DFT results

With BEEF-vdW, on RPBE's structures, we obtain for the (10-1) Hf5 S8 Zr1 surface (space group Pm) an adsorption energy of H by BEEF-vdW of -1.29 eV.